RPBE//rev-vdW-DF2 gives the reaction RuCl4* + Si* → RuCl3* + SiCl* on Ru/Si-terminated CsCl-type RuSi(110) (remark: the barrier may be too low, as DFT didn't follow the whole path) an E_act vs. separately adsorbed reactants of 0.43 eV.
r²SCAN+rVV10//rev-vdW-DF2 predicts that Al(CH3)3* + TiI4* -> Al(CH3)3I* + TiI3* on γ-TiAl(110) with Al termination (remark: the same calculation in rev-vdW-DF2 missed its lab check; the energy of spin polarization is rev-vdW-DF2's; an adsorbed state has a lower form, perhaps behind a barrier; the saddle is only one stage's, and another may be higher; DFT didn't follow the whole path; the slab's lower magnetic state isn't used; the top lies below the separated reactants or products) has an E_act vs. separately adsorbed reactants of -0.61 eV.
rev-vdW-DF2 predicts that the reaction CNC(CH3)NC* + O* → CNC(CH2)NC* + OH* on Ru(0001) (remark: this method missed its lab check) has an E_act vs. separately adsorbed reactants of 1.43 eV.
optB88-vdW//rev-vdW-DF2 predicts that the conversion of TaNI4* + H* to TaNI3* + HI* on the N termination of ε-TaN(10-11) (remark: the same calculation in rev-vdW-DF2 missed its lab check; only an estimate, as no saddle converged) has an E_act vs. separately adsorbed reactants of 2.49 eV.
r²SCAN+rVV10//rev-vdW-DF2 gives the elementary step CH3CH* + O* → CH2CH* + OH* on Mo(110) (remark: the same calculation in rev-vdW-DF2 missed its lab check) an E_act vs. separately adsorbed reactants of 1.36 eV.
r²SCAN+rVV10//rev-vdW-DF2 gives the elementary step *H2O + *O → 2 *OH over Ir(111) (remark: the same calculation in rev-vdW-DF2 missed its lab check; the top lies below the separated reactants or products) an E_act vs. separately adsorbed reactants of 0.30 eV.
optB88-vdW//rev-vdW-DF2 predicts that H* + TiBr2* → HBr* + TiBr* on Al-terminated Al3Ti(110) (remark: the same calculation in rev-vdW-DF2 missed its lab check) has an E_act vs. separately adsorbed reactants of 2.18 eV.
RPBE//rev-vdW-DF2 gives the reaction TiCl* + H* → Ti* + HCl* on N/Ti-terminated TiN(100) (remark: the saddle is only one stage's, and another may be higher; freeing the products takes more than this barrier; DFT didn't follow the whole path; a reactant or product has no intact minimum) an E_act vs. separately adsorbed reactants of 2.10 eV.
optB88-vdW//rev-vdW-DF2 predicts that the reaction Co(Me-amd)2* + H* → Co(Me-amd)* + HMe-amd* on Al/Co-terminated CoAl(110) (HMe-amd: N,N'-dimethylacetamidine, Me-amd: N,N'-dimethylacetamidinate) (remark: the same calculation in rev-vdW-DF2 missed its lab check; the saddle has no imaginary mode on a rigid slab; the program warned about an electronic state; the saddle is only one stage's, and another may be higher; DFT didn't follow the whole path) has an E_act vs. separately adsorbed reactants of 1.92 eV.
RPBE//rev-vdW-DF2 gives the elementary step TaF5* + AlCl3* → AlCl3F* + TaF4* on Al-terminated Al3Ta(110) an E_act vs. separately adsorbed reactants of 0.35 eV.
RPBE//rev-vdW-DF2 predicts that the reaction Rh(MeCp)(chd)* + O* → Rh(chd)* + cyclo[C(CH3)(O)CHCHCHCH]* on Rh(211) (chd: 1,3-cyclohexadiene) (remark: the barrier may be too low, as DFT didn't follow the whole path; only an estimate, as no saddle converged) has an E_act vs. separately adsorbed reactants of 1.13 eV.
rev-vdW-DF2 gives H2* + Br* → HBr* + H* on the silicon-terminated (112) surface of tetragonal WSi2 (remark: this method missed its lab check) an E_act vs. separately adsorbed reactants of 1.03 eV.